Formula; Symmetry; measured; Functional; Remark; Result
B5P3As2; R3m, #160; -; GFN1-xTB (tight binding); -; "stiffness matrix element C13 56.42 GPa; stiffness matrix element C33 368.4 GPa; stiffness matrix element C44 120.4 GPa; ν_VRH 0.176; Vickers hardness (empirical model) 20.04 GPa; isotropic aggregate V_P 9.219 km/s"
PbCdSTe; R3m, #160; -; GGA-PBE; -; "stiffness matrix element C13 30.67 GPa; stiffness matrix element C33 46.36 GPa; stiffness matrix element C44 15.12 GPa"
TiSiC2; P3m1; -; GGA-PBEsol; -; "stiffness matrix element C13 114.6 GPa; stiffness matrix element C33 331.7 GPa; stiffness matrix element C44 42.80 GPa; ν_VRH 0.325; isotropic aggregate V_P 9.004 km/s; transverse wave speed c_T in a polycrystalline solid 4.589 km/s"
Mg2CdZnO4; P3m1, #156; -; LDA; -; "stiffness matrix element C13 98.64 GPa; stiffness matrix element C33 193.6 GPa; stiffness matrix element C44 30.59 GPa"
PbZrO2Se; P4/mmm, #123; -; GGA-PBE; -; "stiffness matrix element C13 26.39 GPa; stiffness matrix element C33 132.2 GPa; stiffness matrix element C44 21.33 GPa; ν_VRH 0.284; isotropic aggregate V_P 4.864 km/s; transverse wave speed c_T in a polycrystalline solid 2.670 km/s"
AuCuSnBi; P3m1, #156; -; GGA-PBE; -; "stiffness matrix element C13 53.35 GPa; stiffness matrix element C33 125.1 GPa; stiffness matrix element C44 26.97 GPa; ν_VRH 0.361; isotropic aggregate V_P 3.135 km/s; transverse wave speed c_T in a polycrystalline solid 1.462 km/s"
hcp Fe; P63/mmc; Fe (Im-3m): Poisson's ratio 0.288 (300 K), longitudinal speed of sound 6 km/s, transverse speed of sound 3.22 km/s (soft iron); GGA-PBE; doubtful; "stiffness matrix element C13 147.9 GPa; stiffness matrix element C33 599.6 GPa; stiffness matrix element C44 167.5 GPa; ν_VRH 0.240; isotropic aggregate V_P 7.650 km/s; transverse wave speed c_T in a polycrystalline solid 4.473 km/s"
WMoSe2Te2; P-6m2, #187; -; rev-vdW-DF2; -; "stiffness matrix element C13 12.34 GPa; stiffness matrix element C33 50.16 GPa; stiffness matrix element C44 19.27 GPa; ν_VRH 0.195"
SnGeC6; P-42m, #111; -; GGA-PBEsol; -; "stiffness matrix element C13 123.2 GPa; stiffness matrix element C33 526.4 GPa; stiffness matrix element C44 194.3 GPa; ν_VRH 0.192; Vickers hardness (empirical model) 26.61 GPa; isotropic aggregate V_P 8.975 km/s"
Hf2CN; P4/mmm; -; GGA-PBE; -; "stiffness matrix element C13 106.8 GPa; stiffness matrix element C33 558.2 GPa; stiffness matrix element C44 179.5 GPa; direction-averaged Drude plasma frequency 6.404 eV; ħω_p,ab 6.273 eV; ω_p ∥ c 6.658 eV"
In2AlP2As; P3m1; -; GGA-PBEsol; -; "stiffness matrix element C13 38.38 GPa; stiffness matrix element C33 130.3 GPa; stiffness matrix element C44 28.56 GPa; ν_VRH 0.290; Vickers hardness (empirical model) 5.016 GPa; isotropic aggregate V_P 5.029 km/s"
Na2La2Si3O10; I4/mmm, #139; -; GGA-PBEsol; -; "stiffness matrix element C13 93.44 GPa; stiffness matrix element C33 202.9 GPa; stiffness matrix element C44 75.53 GPa; ν_VRH 0.258; isotropic aggregate V_P 7.291 km/s; transverse wave speed c_T in a polycrystalline solid 4.162 km/s"